First-principles data

Task: estimate the BLYP result for Co₃CuIn₂ (space group P3m1, #156) (P = 4.5 GPa).
Answer: magnetic moment 0.71 μB per atom

Task: estimate the PBEsol result for PbTiP₂O₈ (space group C2/m, #12) (in the unit cell of CaTiP₂O₈) (remark: doubtful).
Answer: electron effective mass 2.02 electron masses